Calculated properties

MoPd<sub>9</sub>Ag<sub>2</sub> intermetallic (P4/mmm), Mg substituting for Ag (MgAg), site fraction 1/4 / PBEsol / DOS within ~0.4 eV of E<sub>F</sub> 0.962 states/eV per atom
4Hc-TaSe<sub>2</sub> / r2SCAN / DOS within ~0.4 eV of E<sub>F</sub> 0.637 states/eV per atom
Sc<sub>2</sub>Sn<sub>3</sub>Bi intermetallic (I4<sub>1</sub>/amd) / OFR2 / DOS within ~0.4 eV of E<sub>F</sub> 0.469 states/eV per atom
Hf<sub>4</sub>IrAs (hafnium iridium arsenide) (P4/mcc) / PET-OMat-S (machine-learned potential) / modulus of rigidity (Hill average) 57.23 GPa / VRH Young's modulus 150.0 GPa / elastic stiffness coefficient c<sub>11</sub> 200.9 GPa / elastic stiffness coefficient c<sub>12</sub> 104.9 GPa / elastic stiffness coefficient c<sub>13</sub> 86.51 GPa / elastic stiffness coefficient c<sub>33</sub> 232.8 GPa
CuIn (I4/m), (100) surface, 14.1 Å film / PBEsol / electron work function 4.18 eV
CaSeO<sub>3</sub> (P2<sub>1</sub>/c), In substituting for Se (InSe), site fraction 1/8 / PBEsol / total magnetic moment per cell 1 μ_B / highest spin moment of any atom 0.314 μ_B
WFeO<sub>4</sub>Cl (P4/nmm), 2D form, 2 monolayers / TASK (remark: not the ground state) / electron affinity (EA) 6.43 eV
WTa<sub>4</sub>Nb<sub>2</sub> intermetallic (Cm) / r2SCAN / density ρ 14.65 g/cc / average nearest-neighbor distance ⟨d<sub>NN</sub>⟩ 2.805 angstrom / cell parameter a 18.82 angstrom / lattice parameter b 4.627 angstrom / c lattice constant 2.862 angstrom / angle β between the conventional lattice vectors a and c 96.02 °